Simulation summary

Crystal, Case, Theory, Remark, Result
"Si3Ge:B (P-4m2, [B] = 7.5×10²⁰ cm⁻³, 2.08% of Si sites)", "ordered alloy, periodic array of neutral dopants, site beside 4 Si, at the undoped r2SCAN lattice, site symmetry -42m, no spin-orbit coupling", LAK on r2SCAN geometries, "the same calculation in HSE06 missed its lab check; another form is close in energy, and other methods may prefer it", "optical mass for E ∥ c in the rigid-band model of the undoped crystal at matched hole density 0.359 m₀; optical mass m*_opt normal to c (undoped host, rigid bands, same hole concentration) 0.358 m₀"
"Nb-doped InGaZnO4 (R3m, 6.25% of Zn sites, 7.7×10²⁰ cm⁻³)", "crystal with Ga and Zn in separate layers, periodic array of neutral dopants, at the undoped r2SCAN lattice, no spin-orbit coupling", r²SCAN, "the same calculation in HSE06 missed its lab check; dopant states pin the Fermi level, so the carrier count is an estimate", "free-carrier optical mass for light polarised along c (rigid-band host, equal electron concentration) 0.457 m₀; rigid-band optical mass m*_opt perpendicular to c of the undoped crystal at matched electron density 0.428 m₀"
ZnO:Al (P6₃mc) with [Al] = 8.8×10²⁰ cm⁻³ (2.08% of Zn sites), "periodic array of neutral dopants, at the undoped r2SCAN lattice, no spin-orbit coupling", LAK on r2SCAN geometries, the same calculation in HSE06 missed its lab check, "free-carrier optical mass for light polarised along c (rigid-band host, equal electron concentration) 0.427 m₀; rigid-band optical mass m*_opt perpendicular to c of the undoped crystal at matched electron density 0.443 m₀"
"Si3Ge:Ga (P-4m2, [Ga] = 3.8×10²⁰ cm⁻³, 3.12% of Ge sites)", "ordered alloy, periodic array of neutral dopants, at the undoped r2SCAN lattice, no spin-orbit coupling", r²SCAN, the same calculation in HSE06 missed its lab check, "optical mass for E ∥ c in the rigid-band model of the undoped crystal at matched hole density 0.322 m₀; optical mass m*_opt normal to c (undoped host, rigid bands, same hole concentration) 0.325 m₀"
InGaZnO4 (R3m) containing 3.1×10²¹ cm⁻³ of Zr_Ga defects (25% of Ga sites), "crystal with Ga and Zn in separate layers, periodic array of neutral dopants, at the undoped r2SCAN lattice, no spin-orbit coupling", HSE06 on r2SCAN geometries, this method missed its lab check, "free-carrier optical mass for light polarised along c (rigid-band host, equal electron concentration) 1.05 m₀; rigid-band optical mass m*_opt perpendicular to c of the undoped crystal at matched electron density 0.532 m₀"
4H-SiC (P63mc) with a substitutional B concentration of 1.0×10²¹/cm³ (2.08% of C lattice sites), "periodic array of neutral dopants, site beside 4 Si (quasi-cubic), at the undoped r2SCAN lattice, site symmetry 3m, no spin-orbit coupling", LAK on r2SCAN geometries, "the same calculation in HSE06 missed its lab check; another form is close in energy, and other methods may prefer it", "optical mass for E ∥ c in the rigid-band model of the undoped crystal at matched hole density 0.988 m₀; optical mass m*_opt normal to c (undoped host, rigid bands, same hole concentration) 1.11 m₀"
InGaZnO4 (R3m) containing 3.1×10²¹ cm⁻³ of Si_In defects (25% of In sites), "crystal with Ga and Zn in separate layers, periodic array of neutral dopants, at the undoped r2SCAN lattice, no spin-orbit coupling", LAK on r2SCAN geometries, the same calculation in HSE06 missed its lab check, "free-carrier optical mass for light polarised along c (rigid-band host, equal electron concentration) 0.960 m₀; rigid-band optical mass m*_opt perpendicular to c of the undoped crystal at matched electron density 0.555 m₀"
ZnO (P63mc) with Zr on 2.78% of the Zn sites (1.2×10²¹ cm⁻³), "periodic array of neutral dopants, at the undoped r2SCAN lattice, no spin-orbit coupling", LAK on r2SCAN geometries, the same calculation in HSE06 missed its lab check, "free-carrier optical mass for light polarised along c (rigid-band host, equal electron concentration) 0.549 m₀; rigid-band optical mass m*_opt perpendicular to c of the undoped crystal at matched electron density 0.567 m₀"
2H-WS2 (P63/mmc) with As on 6.25% of the S sites (2.3×10²¹ cm⁻³), "bulk layered crystal, periodic array of neutral dopants, at the undoped r2SCAN+rVV10 lattice, no spin-orbit coupling", r2SCAN on r2SCAN+rVV10 geometries, the same calculation in HSE06 missed its lab check, "optical mass for E ∥ c in the rigid-band model of the undoped crystal at matched hole density 1.12 m₀; optical mass m*_opt normal to c (undoped host, rigid bands, same hole concentration) 0.761 m₀"
InGaZnO4 (R3m) containing 3.1×10²¹ cm⁻³ of Sc_Zn defects (25% of Zn sites), "crystal with Ga and Zn in separate layers, periodic array of neutral dopants, at the undoped r2SCAN lattice, no spin-orbit coupling", TASK on r2SCAN geometries, the same calculation in HSE06 missed its lab check, "free-carrier optical mass for light polarised along c (rigid-band host, equal electron concentration) 1.07 m₀; rigid-band optical mass m*_opt perpendicular to c of the undoped crystal at matched electron density 0.549 m₀"
"Si3Ge:In (P-4m2, [In] = 1.9×10²⁰ cm⁻³, 1.56% of Ge sites)", "ordered alloy, periodic array of neutral dopants, at the undoped r2SCAN lattice, no spin-orbit coupling", TASK on r2SCAN geometries, the same calculation in HSE06 missed its lab check, "optical mass for E ∥ c in the rigid-band model of the undoped crystal at matched hole density 0.283 m₀; optical mass m*_opt normal to c (undoped host, rigid bands, same hole concentration) 0.288 m₀"
4H-SiC (P63mc) with a substitutional In concentration of 1.0×10²¹/cm³ (2.08% of Si lattice sites), "periodic array of neutral dopants, site beside 4 C (hexagonal), at the undoped r2SCAN lattice, site symmetry 3m, no spin-orbit coupling", LAK on r2SCAN geometries, "the same calculation in HSE06 missed its lab check; another form is close in energy, and other methods may prefer it", "optical mass for E ∥ c in the rigid-band model of the undoped crystal at matched hole density 0.988 m₀; optical mass m*_opt normal to c (undoped host, rigid bands, same hole concentration) 1.11 m₀"
P42/mnm phase of SnO2 containing 1.7×10²¹ antimony atoms per cm³ in place of 6.25% of its tin atoms, "periodic array of neutral dopants, at the undoped r2SCAN lattice, no spin-orbit coupling", TASK on r2SCAN geometries, the same calculation in HSE06 missed its lab check, "free-carrier optical mass for light polarised along c (rigid-band host, equal electron concentration) 0.406 m₀; rigid-band optical mass m*_opt perpendicular to c of the undoped crystal at matched electron density 0.490 m₀"
P63mc 4H-SiC with 0.781% substitution of C by As (3.8×10²⁰ cm⁻³), "periodic array of neutral dopants, site beside 4 Si (hexagonal), at the undoped r2SCAN lattice, site symmetry 3m, no spin-orbit coupling", LAK on r2SCAN geometries, "the same calculation in HSE06 missed its lab check; another form is close in energy, and other methods may prefer it", "free-carrier optical mass for light polarised along c (rigid-band host, equal electron concentration) 0.460 m₀; rigid-band optical mass m*_opt perpendicular to c of the undoped crystal at matched electron density 0.405 m₀"
InGaZnO4 (R3m) containing 1.4×10²¹ cm⁻³ of Ti_Ga defects (11.1% of Ga sites), "crystal with Ga and Zn in separate layers, periodic array of neutral dopants, at the undoped r2SCAN lattice, no spin-orbit coupling", HSE06 on r2SCAN geometries, this method missed its lab check, "free-carrier optical mass for light polarised along c (rigid-band host, equal electron concentration) 0.534 m₀; rigid-band optical mass m*_opt perpendicular to c of the undoped crystal at matched electron density 0.424 m₀"
GaN:Te (P6₃mc) with [Te] = 6.1×10²⁰ cm⁻³ (1.39% of N sites), "periodic array of neutral dopants, at the undoped r2SCAN lattice, no spin-orbit coupling", TASK on r2SCAN geometries, the same calculation in HSE06 missed its lab check, "free-carrier optical mass for light polarised along c (rigid-band host, equal electron concentration) 0.333 m₀; rigid-band optical mass m*_opt perpendicular to c of the undoped crystal at matched electron density 0.379 m₀"